First-principles data

r2SCAN+rVV10 run on amorphous Si4O5N2, one CH4 molecule, at one cell's lowest site, centred 2.53 Å from the nearest atom of the undisturbed glass, closest contact H to O 2.20 Å, at rest (remark: a learned potential made the glass) finished: harmonic wavenumber of the guest with the glass held still (7th highest mode) = 1330 cm-1, harmonic wavenumber of the guest with the glass held still (8th highest mode) = 1320 cm-1, harmonic wavenumber of the guest with the glass held still (9th highest mode) = 1310 cm-1, harmonic wavenumber of the guest with the glass held still (10th highest mode) = 370 cm-1, harmonic wavenumber of the guest with the glass held still (11th highest mode) = 310 cm-1, harmonic wavenumber of the guest with the glass held still (12th highest mode) = 280 cm-1